Calculated properties

Task: estimate the r2SCAN+rVV10 on r2SCAN geometries result for the recoil ejection of HfBr from the surface of hydroxylated monoclinic HfO2(001), with 7.6 bridging OH per nm², then modified (OH replaced by Br: 0.9 per nm²) (kick along the outward normal to the group HfBr as a whole, which has 6 Hf-O bonds to the surface and whose Hf lies 2.44 Å below the highest atom, 1.06 nm² cell at 0 K) (remark: not checked against measurements).
Answer: neutral HfBr removal energy at frozen geometry 22.28 eV

Q: What does harmonic transition-state theory on r2SCAN+rVV10//rev-vdW-DF2 give for the bond-breaking step NH3* → NH2* + H* on iodine-precovered molybdenum (321), 6.3 I nm⁻² (simulation cell of 1.11 nm² in the surface plane) (remark: the same calculation in rev-vdW-DF2 missed its lab check on clean surfaces' barriers; the barrier may be too high, as the path starts above the reactants' lowest state; the layer rearranges into a higher form than its reference, and a lower one may exist; any barrier to entering the layer is left out)?
A: The log10 of the reactive sticking coefficient at 300 °C, neglecting site blocking by the layer is -2.4.

Q: What does harmonic transition-state theory on rev-vdW-DF2 give for the reaction N2H4* → 2 NH2* on Rh(111) precovered with 3.0 PF3 per nm² (1.01 nm² cell) (remark: this method missed its lab check on clean surfaces' barriers)?
A: The log10 of the forward rate coefficient in s⁻¹ at 200 °C is 8.9, the log10 of the forward rate coefficient in s⁻¹ at 300 °C is 9.7, the log10 of the forward rate coefficient in s⁻¹ at 400 °C is 10.3 and the base-10 logarithm of the per-site reverse rate constant in s⁻¹ at 300 °C and unit coverages is -1.1.

Task: estimate the binary-encounter-Bethe (BEB) theory on Hartree-Fock orbitals with an ωB97M-V threshold result for gaseous NbF4(NHtBu) (name: (tert-butylamido)tetrafluoroniobium) (remark: not checked against measurements).
Answer: k_iz (Maxwellian, T_e = 2 eV) 1.5e-16 m³/s, k_iz (Maxwellian, T_e = 3 eV) 1.5e-15 m³/s, k_iz (Maxwellian, T_e = 5 eV) 1.3e-14 m³/s and k_iz (Maxwellian, T_e = 10 eV) 9.1e-14 m³/s